Task: estimate the r²SCAN+U result for Sr2Ni(PO4)2 (P21/c).
Answer: bulk over shear modulus 2.28, longitudinal sound speed 5.50 km/s, transverse sound speed 2.89 km/s, mean sound speed 3.24 km/s, Debye temperature 406 K and minimum lattice thermal conductivity 1.1 W/(m K)